DFT results

r²SCAN predicts that Cl at the coincidence interface of Ru(0001) with Al-terminated α-Al2O3(0001) (one solute per 0.76 nm² of interface, lattice-matched at 3:1 surface cells with a 30° twist, mismatch strain of -1.6% and -1.6% taken up by Al₂O₃) (remark: this method missed its lab check; an idealized interface, with no sites tried inside the Al2O3; the cell's two interfaces act on each other across the thin layer; a lower structure may exist) has a Rice-Wang ΔW_sep per solute, solute retained on the cleaved Ru surface (< 0 embrittling) of -4.60 eV and a W_sep(segregated) − W_sep(clean), solute on the Ru free surface of -0.97 J/m2.

ωB97M(2)//PBE0-D3(BJ) gives the gas-phase reaction Ti(NMe2)3(OEt) → TiH(NMe2)3 + MeCHO (remark: not checked against measurements; the saddle lies below the separated products) a ΔH^‡(298 K), single step of 221.4 kJ mol⁻¹.

HSE06+D3(BJ)//r²SCAN+rVV10 predicts that a single Ta adatom on monolayer h-BN (unreacted with the surface) (remark: the same calculation in r2SCAN+rVV10 missed its lab check) has an adatom binding energy Eb, free-atom reference (positive = bound) of 0.64 eV.

RPBE//r²SCAN+rVV10 predicts that the etch step (*Si)3SiH + HF(g) + H2O(g) → (*Si)2SiHF + *SiH + H2O(g) (HF breaking the Si-Si back bond, with H2O as the proton's relay) on Si(111) with one H on each top Si atom (surface area of 1.15 nm² per cell) (remark: r2SCAN+rVV10 missed its lab check on barriers) has an activation barrier relative to the adsorbed state of 2.34 eV, an ETS − E_separated reactants of 2.15 eV and a barrier for the reverse step, starting from the adsorbed products of 2.00 eV.

HSE06 gives the Co_{Pb} defect in macedonite (lead titanate) a nearest-neighbour Co–O distance, charge state +1 of 1.82 Å, a Co dopant offset from the lattice site at q = +1 of 1.28 Å, a nearest-neighbour Co–O distance, charge state 0 of 2.00 Å, a Co dopant offset from the lattice site at q = 0 of 0.91 Å, a nearest-neighbour Co–O distance, charge state -1 of 1.98 Å and a Co dopant offset from the lattice site at q = -1 of 1.42 Å.

r²SCAN gives an O atom (bonded to 2 Ga and 1 Zn; 3.89 Å from the defect) at interstitial H (charge +1; as a hydroxyl; nearest metals Ga at 2.4 Å, Ga at 2.6 Å, Zn at 2.7 Å, Zn at 2.9 Å and In at 3.2 Å) in amorphous InGaZnO₄ with a low mass density of 4.75 g cm⁻³ (remark: not checked against measurements; a learned potential made the glass; without the cell's charged background, about 0.2 eV higher per unit of positive charge; with the core hole its sign may differ) an O 1s XPS binding energy shift (initial-state approximation) referenced to the mean of all O sites in the defect-free film of 0.88 eV and an O 1s BE shift (initial state only, same atom, defective minus pristine) of 0.23 eV.

r²SCAN+rVV10 on rev-vdW-DF2 geometries gives an ordered monolayer of the thiol C11H24S (R-SH → RS* + ½ H2, R = undecyl) on Cu(100) (clean surface) (coverage 4.51 molecules nm⁻², 2 per surface cell) (remark: not checked against measurements) a work function of the bare surface of 4.65 eV.

binary-encounter-Bethe (BEB) theory on Hartree-Fock orbitals with an ωB97M-V threshold gives gaseous TaCl4(OiPr) (name: tetrachloro(isopropoxo)tantalum) (remark: not checked against measurements; Hartree-Fock's electronic state may differ from DFT's) a total EI cross section (12 eV) of 0.151 Å², a total EI cross section (15 eV) of 1.92 Å², a total EI cross section (20 eV) of 7.47 Å², a total EI cross section (30 eV) of 15.5 Å², a total EI cross section (50 eV) of 22.4 Å² and a total EI cross section (70 eV) of 24.0 Å².